Calculated properties

Formula  Space group  Functional  Remark  Result
Cu2NbO24P6V3  P1, No. 1  HSE06  -  magnitude of the largest V magnetic moment within atomic spheres 1.52 Bohr magnetons; magnitude of the largest Cu magnetic moment within atomic spheres 0.72 Bohr magnetons
AlFeH6Na  P312, No. 149  r²SCAN  -  B/G 1.83; longitudinal speed of sound 6.19 km/s; transverse sound velocity 3.48 km/s; average sound velocity 3.87 km/s; ΘD 557 K; κph,min 1.7 W/m-K
K3Sm2ErO6  C2/m  r²SCAN  -  cell volume per atom 17 Å³/atom
C2Cl2O2  Pbca, No. 61  r²SCAN+rVV10  -  cell volume per atom 17 Å³/atom
NbRhTa14  Cmmm, No. 65  r²SCAN  -  formation energy per atom -0.1 eV/atom
Ba3Pt2InO9  P63/mmc  HSE06  -  calculated single-spin-channel band gap 3.02 eV
Al2LaNi2  Fddd, No. 70  r²SCAN  -  unscreened plasma frequency 3.21 eV; rms band velocity at the Fermi level 3.38 ×10⁵ m/s; product of electrical resistivity ρ and carrier mean free path λ 17.3 ×10⁻¹⁶ Ω m²; minimum plasma frequency 2.90 eV; highest plasma frequency ωp in any direction 3.65 eV; product of resistivity and electron mean free path along the most favourable axis 13.9 ×10⁻¹⁶ Ω m²
CoIrLaSi2  I-4m2, No. 119  r²SCAN  metallic, and in good metals electrons carry most of the heat  B/G 1.46; longitudinal speed of sound 5.48 km/s; transverse sound velocity 3.28 km/s; average sound velocity 3.63 km/s; ΘD 421 K; κph,min 1.0 W/m-K